monoclinic Ca4Si2O7F2 (P21/c, monoclinic), La substitutional on Ca, crystallographic site 4e at (0.03, 0.08, 0.32), synthesis conditions most favoring the defect; r²SCAN with HSE06 band edges (remark: further charges may be stable); formation energy with Fermi level at valence band top (charge +1) -4.15 eV; formation energy with Fermi level at valence band top (charge -1) 7.51 eV
orthorhombic hafnium oxide (HfO2) (Pca21, orthorhombic), La-Si pair (La_Hf–Si_Hf); PBE0 (remark: some electrons of La_Hf–Si_Hf(-3) may be the host's own); transition level above valence band (-1/-3) 5.71 eV
(10-1)-oriented monoclinic BaLaBS4 surface (P21/m, monoclinic), outermost layer La, subsurface 2 S; DFT-r2SCAN; outer atoms move out from slab middle (La) -0.30 Å
rhombohedral ordered Sn0.5Ge0.5Te (R3m, rhombohedral), antisite Ge on the Sn sublattice; r²SCAN+rVV10 with HSE06 band edges; transition level above valence band (0/-2) 0.23 eV; transition level below conduction band (0/-2) 0.05 eV
monoclinic Rb2NaAl6F21 (C2, monoclinic), antisite Al on the Na sublattice; r²SCAN with HSE06 band edges (remark: further charges may be stable; By its imaginary polar vibration the perfect crystal would distort at 0 K, and these numbers are for the undistorted form); zero phonon line (hole capture at charge 0) 7.22 eV; relaxation energy (hole capture at charge 0) 2.35 eV; mean phonon energy (hole capture at charge 0) 48 meV; lower bound on the Huang Rhys factor (hole capture at charge 0) 48.6; classical barrier to nonradiative capture (hole capture at charge 0) 2.52 eV; emission peak if radiative (hole capture at charge 0) 4.87 eV
orthorhombic calcium gallate (CaGa2O4) (Pna21, orthorhombic), native Ga interstitial; DD-RSH-CAM (remark: further charges may be stable); transition level above valence band (+3/+1) 4.86 eV; transition level below conduction band (+3/+1) 1.89 eV; transition level above valence band (+1/0) 6.71 eV; transition level below conduction band (+1/0) 0.04 eV
CaZr2TeO8 (Cmmm), Li on Ca's site; r²SCAN with HSE06 band edges; emission width at 300 K (electron capture at charge 0) 0.82 eV
(100)-oriented cubic Pa3Sb4 surface (I-43d, cubic), outermost layer half a plane of Pa, subsurface 2 Sb; r²SCAN+rVV10; moment within spheres of topmost atoms (Pa) 1.12 μB
(10-1)-oriented triclinic C16H26Cu2N4O12 surface (P-1, triclinic), outermost layer H (out of CH3O2), subsurface H (out of H2O), CH (out of CH2O), H, C, H, 2 H, H, O, HO (out of CH2O), C, HO (out of H2O), C3N, CH2O2 (out of CH3O2) and O, from the bulk band edges; DFT-HSE06; ionization energy 6.36 eV
(20-1)-oriented monoclinic ordered SiTe1.5S0.5 surface (Cm, monoclinic), outermost layer Te, subsurface S, from the bulk band edges; r²SCAN+rVV10; ionization energy 5.37 eV
monoclinic ordered Ga0.25Al0.75N (Cm, monoclinic), Al_Ga + Ga_Al antisite pair, charge: 0; DFT-r2SCAN; energy to exchange two nearby atoms -0.04 eV
monoclinic Ga4NbO8 (C2/m, monoclinic); DFT-r2SCAN; computed least direct gap 0.57 eV
(11-20)-oriented trigonal CaZn2F6 surface (P-31m, trigonal), outermost layer 2 F, subsurface F, from the bulk band edges; DFT-r2SCAN; ionization energy 8.69 eV
(10-1)-oriented monoclinic CaLa2MoO6 surface (P21/c, monoclinic), outermost layer O, subsurface O and O; r²SCAN+U; surface energy 1.19 J/m2
NASICON-type NaSn2(PO4)3 (R-3c, rhombohedral), native O interstitial; r²SCAN with HSE06 band edges (remark: further charges may be stable); transition level above valence band (+1/0) 1.22 eV; transition level below conduction band (+1/0) 4.14 eV; transition level above valence band (0/-2) 3.52 eV; transition level below conduction band (0/-2) 1.84 eV
anatase (titanium dioxide), Mg-Y pair (Mg_Ti–Y_Ti); DFT-HSE06 (remark: the host may rearrange around Mg_Ti–Y_Ti(0)); binding energy (positive if they attract) (between neutral defects) 0.92 eV
SrSi(AsO4)2 (C2/m), (11-2) surface, ending in O over O, from the bulk band edges; DFT-HSE06; ionization energy 9.08 eV
(100)-oriented β-ferrous sulfate surface, outermost layer O, subsurface S and 3 O; r²SCAN+U; surface energy 0.74 J/m2
(13-2)-oriented monoclinic Sc5Ga3 surface (C2/m, monoclinic), outermost layer Sc, subsurface ScGa; DFT-r2SCAN; outer atoms move out from slab middle (Sc) -0.35 Å
monoclinic C16H6O8Pb2 (C2/m, monoclinic), vacancy on the O sublattice, Wyckoff 8j, x = 0.12, y = 0.13, z = 0.33; r²SCAN+rVV10 with HSE06 band edges; transition level above valence band (+2/+1) 0.51 eV; transition level below conduction band (+2/+1) 2.75 eV; transition level above valence band (+1/0) 1.21 eV; transition level below conduction band (+1/0) 2.04 eV; transition level above valence band (0/-1) 2.76 eV; transition level below conduction band (0/-1) 0.50 eV
4H-silicon carbide, Be substitutional on Si; DFT-HSE06 (remark: another spin is within 0.1 eV); net spin moment (charge 0) 2 μB
(001)-oriented tetragonal SrRh2B2N surface (I4/mmm, tetragonal), outermost layer B, subsurface 2 Rh and, on the other side, outermost layer SrN, subsurface B; DFT-r2SCAN; mean surface energy 1.46 J/m²; mean tensile surface stress averaged over directions 1.1 N/m
(10-11)-oriented rhombohedral Hf5CN4 surface (R-3m, rhombohedral), outermost layer half a plane of Hf, subsurface N, Hf, N, Hf and C; DFT-r2SCAN; surface energy 2.56 J/m2
(110)-oriented cubic CaSn3 surface (Pm-3m, cubic), outermost layer 2 Sn, subsurface CaSn and, on the other side, outermost layer CaSn, subsurface 2 Sn; DFT-r2SCAN; mean surface energy 0.51 J/m²; mean tensile surface stress averaged over directions 0.0 N/m